Simulation summary

Compound, Symmetry, System, Functional, Remark, Calculated Eg [eV], experiment
InAu2Sb, Pmmn, "(100) surface, 8.8 Å slab", DFT (PBEsol), -, 0.00, -
Ca2PtAs2, -, "(001)-oriented film, ~10 Å thick, indexed on the ordered crystal's axes", hybrid DFT (HSE06), -, 0.00, -
IrCuZnGa, -, "(100)-oriented film, about 10 Å thick, with silver in place of the outermost copper", HSEsol, -, 0.00, -
CeAgSi2, Cmcm, "(001) surface, 4.1 Å slab", DFT (PBEsol), -, 0.00, -
InSbO3, R-3, -, HSEsol, -, 4.12, -
RuNi4Ga5, P4/mmm, "(110) surface, 6.2 Å slab", DFT (r2SCAN), -, 0.00, -
baddeleyite-type TiO2, P21/c, -, hybrid DFT (HSE06), -, 3.72, TiO2 (phase not stated): band gap 3.0 eV (298 K)
Ag2HgGeS2Se2, P1, -, SCAN+rVV10, -, 0.15, -
MgAg3In3, R-3, "(0001) surface, 11.1 Å slab", r2SCAN+SOC, -, 0.00, -
W2Mo2Ni, P1, -, PBEsol+DMFT, -, 0.00, -
BaCuCrTe3, P21/m, "(010) surface, 4.2 Å slab", DFT (PBEsol), -, 0.15, -
LaZr8, I4/mmm, "(001) surface, 4.5 Å slab", DFT (PBEsol), -, 0.00, -
InAl2NP2, I-4m2, -, HISS, -, 1.47, -
Al11InP2Sb10, Amm2, -, N12-SX, -, 1.50, -
ZrNH, F-43m, "(110) surface, 3.5 Å slab", r2SCAN+SOC, -, 2.87, -
SrRhZn, -, "(100)-oriented film, around 9 Å in thickness, indices relative to the ordered structure's axes, outermost Rh exchanged for Cu", HSE12s, -, 0.00, -
L12 YbTl3, -, "(111) surface, 8.2 Å slab", MVS, 4f levels left out, 0.00, -
AuNi3In, C2/m, -, DFT (PBEsol), -, 0.00, -
BaCaPb4, Pnma, -, HISS, -, 0.00, -
Cs2TaVCl12, P2/m, -, hybrid DFT (HSE06), -, 2.26, -
SrRh2O6, P-31m, "(11-20) surface, 10.4 Å slab", hybrid DFT (HSE06), "doubtful: the cells may be in different spin or electronic states, so their differences needn't come from the stated change", 0.77, -
RbAlSe2, C2/c, -, HSE12s, -, 3.63, -
Cu2HgGeSTe3, Cm, "(010) surface, 8.5 Å slab", DFT (r2SCAN), -, 1.08, -
Sc2O2ClBr, Pmm2, "two-dimensional crystal, 1-layer", GW (G0W0@r2SCAN), -, 7.13, -
luzonite Al0.25Ga0.75As, -, -, GW (G0W0@PBE), -, 1.59, "Al0.25Ga0.75As (alloy, F-43m): band gap 1.81 eV (film, 300 K, direct, reflectivity)"
InCrBF6, P1, -, hybrid DFT (HSE06), -, 3.65, -
RuIn3, Pnma, -, HISS, -, 0.00, -
La2AuGe, -, "(110)-oriented film, ~10 Å thick, indexed on the ordered crystal's axes", DFT (PBEsol), -, 0.00, -
La3IrSn3Ge2, P-62m, "(10-10) surface, 6.6 Å slab", DFT (r2SCAN), -, 0.00, -
ZrVMoGa4, I-4m2, -, DFT (PBEsol), -, 0.00, -
ScBi4SbTe9, Cm, -, HSE06+D3(BJ), -, 1.17, -
V4Rh5, -, "(100) film, about 8 Å thick ({110} on the underlying cubic axes), with Ir for the outermost Rh", hybrid DFT (HSE06), -, 0.00, -